Within HSE06 ΔSCF on r2SCAN+rVV10 geometries, a surface Al atom (bonded to 3 O, and to Cl of the adsorbate; 0.6 Å above the adsorbate-free surface's top heavy atom) beside reacted HCl (split into Cl (on Al) and H (on O)) on bare, unpassivated (0001) surface of the α polymorph of Al₂O₃ (θ = 0.73 nm⁻²) (remark: its lab check passed, but had no case like this; other products may be lower) is found to have an Al 2p3/2 binding energy shift relative to the substrate peak of 0.06 eV.
A surface Al atom (bonded to 6 Ni and 4 Al, and to Mg of the adsorbate; 0.1 Å below the adsorbate-free surface's top heavy atom) beside intact adsorbed MgCp2 on clean NiAl(110) surface (θ = 1.08 nm⁻²) was studied in RPBE ΔSCF on r2SCAN+rVV10 geometries (remark: its lab check passed, but had no case like this; partly dissociated, with a bond stretched by over 18%), where its Al 2p3/2 binding energy shift relative to the substrate peak equals -0.11 eV.